Computed values

* Ca3MgC [No. 221]: PBEsol formation energy 0.15 eV/atom
* Ti3Sn [No. 221]: TPSS (remark: doubtful: it includes the strain energy of another functional's geometry) formation energy -0.32 eV/atom
* CuAgP2N4 [No. 17], 2:2 superlattice: PBEsol (remark: doubtful: two programs disagree under PBEsol) formation energy -0.21 eV/atom
* TaMoIrRh [No. 47]: r2SCAN+rVV10 formation energy -0.44 eV/atom
* Ti4ZnRh [No. 123], 1:1 superlattice: SCAN (remark: doubtful: it includes the strain energy of another functional's geometry) formation energy -0.49 eV/atom
* LaRuGe [No. 129]: LDA (remark: doubtful: it includes the strain energy of another functional's geometry) formation energy -0.67 eV/atom
* Ir2SnPb [No. 187]: r2SCAN formation energy -0.04 eV/atom
* ordered Ta0.5Nb0.5FeNi2 [No. 123], 1:1 superlattice: PET-OMat-S (machine-learned potential) formation energy -0.21 eV/atom
* La2FeIrPd2Sb4 [No. 11], 2:2 superlattice: MACE-MPA-0 (machine-learned potential) formation energy -0.75 eV/atom
* ordered YSn0.5Ge0.5 [No. 38], 1:1 superlattice: r2SCAN-L (remark: doubtful: it includes the strain energy of another functional's geometry) formation energy -0.82 eV/atom
* LiCoIrSi [F-43m], 1 + 1 superlattice: SevenNet-0 (machine-learned potential) formation energy -0.54 eV/atom
* CoRhPt4 [No. 67], 2:2 superlattice: PBEsol formation energy -0.05 eV/atom
* VZnGa2 [No. 119]: PBEsol formation energy -0.16 eV/atom
* MoAsP [No. 26], 1:1 superlattice: OFR2 (remark: doubtful: it includes the strain energy of another functional's geometry) formation energy -0.37 eV/atom
* Co6AlGa [P4/nmm], 2 + 2 superlattice: MACE-MPA-0 (machine-learned potential) formation energy -0.15 eV/atom
* ordered Na0.5Li0.5TiS2 [No. 10], 1:1 superlattice: r2SCAN+rVV10 formation energy -1.66 eV/atom